Calculated properties

DFT (r2SCAN) gives the (0001) surface of Sc2Fe3Al (P63/mmc) (ending in half a plane of Al over Sc) an E_vac − E_F of 3.38 eV.
DFT (r2SCAN) predicts that monoclinic KHTeOF4(10-1) (P21) (2 F termination above Te, from the bulk band edges) has an electron affinity of 1.66 eV.
hybrid DFT (HSE06) gives tetragonal TaTiFeO6(100) (P42nm) (3 O termination above FeTiTa, from the bulk band edges) an electron affinity of 5.33 eV.
hybrid DFT (HSE06) gives the F–N complex (F_O–N_O) in tetragonal ZrSiO4 (zirconium orthosilicate) (I41/amd) (remark: F_O–N_O(+5) may not be converged; the host may rearrange around F_O–N_O(+5)) a net magnetic moment of the defect with charge +5 of 1 μB.
hybrid DFT (HSE06) gives the C–P complex (C_N–P_Si) in beta-silicon nitride (P63/m) (remark: some electrons of C_N–P_Si(-4) may be the host's own; C_N–P_Si(-4) may not be converged; shallow levels aren't counted) a q_min (most negative stable charge) of -4 e.
hybrid DFT (HSE06) predicts that a native O interstitial (O_i) in orthorhombic CaSc2O4 (calcium scandate) (Cmcm) has an E(1+/2+) - E_VBM of 0.29 eV, an E_CBM - E(1+/2+) of 4.19 eV, an E(0/1+) - E_VBM of 0.46 eV, an E_CBM - E(0/1+) of 4.03 eV, an E(2-/0) - E_VBM of 3.03 eV and an E_CBM - E(2-/0) of 1.46 eV.
DFT (r2SCAN) predicts that a pair of Al_Hf and Hf_Al antisite defects in C14 Al2Hf (charge: 0) has a formation energy of a pair of neighbouring anti-site defects of 2.81 eV.
DFT (r2SCAN) gives orthorhombic Cu2GeSeS2(010) (Imm2) (Cu termination above S) an E_vac − E_F of 4.64 eV.
hybrid DFT (HSE06) gives a vacancy of N next to a vacancy of Si in Si2N2O (Cmc21) (remark: v_N–v_Si can rearrange into a lower defect; v_N can rearrange into a lower defect; a lower state of v_Si(+1) may be missing; v_Si can rearrange into a lower defect) a binding energy E_b for V_N^1+ + V_Si^1+ ⇌ (V_N-V_Si)^2+ (energy cost of separating the pair) of 1.89 eV.
r2SCAN with HSE06 band edges gives the O vacancy (V_O) in monoclinic Tb3ONSe2 (C2/m) (remark: further charges may be stable; 4f levels left out) an E(1+/2+) - E_VBM of 1.66 eV, an E_CBM - E(1+/2+) of 1.27 eV, an E(0/1+) - E_VBM of 2.36 eV and an E_CBM - E(0/1+) of 0.58 eV.
DFT (r2SCAN) gives tetragonal UPd2S4(001) (I41/a) (a half-occupied layer of Pd termination above 2 S) a perpendicular relaxation of the outermost palladium atoms away from the slab's central plane of -1.20 angstrom.
DFT (r2SCAN) predicts that hexagonal Pt3Ni(10-11) (P63/mmc) (NiPt termination above 2 Pt) has an E_vac − E_F of 5.16 eV.
DFT (r2SCAN) predicts that β-Cu4BaS3(150) (a half-occupied layer of Cu termination above BaS3) has a surface energy σ of 0.36 J m-2.
hybrid DFT (HSE06) predicts that the Be–vacancy complex (Be_Ga–V_In) in CuAu-I ordered In0.5Ga0.5As (alloy in an ordered configuration) (remark: Be_Ga–v_In(0) can rearrange into a lower defect; the host may rearrange around Be_Ga–v_In(0); Be_Ga–v_In can rearrange into a lower defect; v_In can rearrange into a lower defect) has a binding energy E_b for p-type limit, E_F = E_v (energy cost of separating the pair) of 0.93 eV, a binding energy E_b for E_F = E_v + E_g/2 (energy cost of separating the pair) of 0.37 eV and a binding energy E_b for neutral pair from neutral constituents (energy cost of separating the pair) of 0.93 eV.
DFT (r2SCAN) predicts that tetragonal ZrErSb(110) (I4/mmm) (ErSb termination above Zr) has an E_vac − E_F of 3.55 eV.
r2SCAN with HSE06 band edges gives a H interstitial defect (H_i) in monoclinic NbAlBaO5 (C2/c) (optimal growth conditions for forming the defect) a formation energy E_f of the defect with charge +1 for a Fermi level at the top of the valence band of -2.49 eV, a formation energy E_f of the defect with charge 0 for a Fermi level at the top of the valence band of 1.29 eV and a formation energy E_f of the defect with charge -1 for a Fermi level at the top of the valence band of 5.69 eV.